Calculated properties

At the r2SCAN+rVV10 level, Tl3PaI2Br6 [C2/m] shows a field gradient Vzz (I) of 8.31 ×10²¹ V/m², a field gradient's asymmetry (I) of 0.08, a quadrupole coupling size (I) of 138 MHz and a highest NQR line (I) of 41.4 MHz. At the r2SCAN+rVV10 shifted to the HSE06 gap level, RbTlHg2Se4 [I222] shows a refractive index at 589 nm (along a) of 3.37, a refractive index at 589 nm (along b) of 3.07 and a refractive index at 589 nm (along c) of 2.67.